First-principles data

When an ordered substitutional alloy with Zn occupying 1/8 of the Ga sites in GaAs (gallium(III) arsenide) (F-43m) (neutral Ga7ZnAs8 cell of symmetry F-43m, in tension along [111], other stresses relaxed) is calculated with RPBE, the true stress at 1% elongation is 0.93 GPa, the true stress at 2.5% elongation is 2.29 GPa, the true stress at 5% elongation is 4.45 GPa, the true stress at 7.5% elongation is 6.40 GPa, the true stress at 10% elongation is 8.06 GPa and the true stress at 12.5% elongation is 9.25 GPa.
We ran rev-vdW-DF2 on the elementary step RuOF* → RuO* + F* on N-covered Ru(0001) with 5.9 preadsorbed N atoms per nm² (1.02 nm² cell) (remark: the barrier may be too high, as the path starts above the reactants' lowest state) and found that its Ru–F distance in the transition state, breaking bond is 2.60 angstrom, its imaginary frequency of the transition state (magnitude, rigid slab) is 24 cm^-1, its net QTAIM charge on the adsorbate in the transition state is -0.55 e and its ZPE correction to the forward barrier is -0.01 eV.